{"compound": "alpha-quartz SiO2", "space_group": "P3221", "system": "B on Si's site next to N on O's site, charge +1, spin 1/2, about C1 symmetry, nucleus: O with 2 Si at 1.59 to 1.62 Å, 3.57 Å from the atom with the most spin", "method": "DFT-HSE06", "smallest-magnitude principal value of the ¹⁷O hyperfine tensor [MHz]": 0.91, "¹⁷O A-tensor eigenvalue of intermediate magnitude [MHz]": 0.94, "largest-magnitude principal value of the ¹⁷O hyperfine tensor [MHz]": -8.53, "A_iso^core(¹⁷O) [MHz]": 2.39}
{"compound": "monoclinic HfO2", "system": "Hf-site Si adjacent to O-site C (Si_Hf–C_O), charge +3, spin 1/2, on the O site with 3 Hf at a mean 2.08 Å, about C1 symmetry, nucleus: O with 1 C at 1.33 Å and 2 Hf at 2.11 to 2.32 Å, 1.33 Å from the atom with the most spin", "method": "DFT-HSE06", "smallest-magnitude principal value of the ¹⁷O hyperfine tensor [MHz]": 3.89, "¹⁷O A-tensor eigenvalue of intermediate magnitude [MHz]": 5.06, "largest-magnitude principal value of the ¹⁷O hyperfine tensor [MHz]": -61.3, "A_iso^core(¹⁷O) [MHz]": 16.9}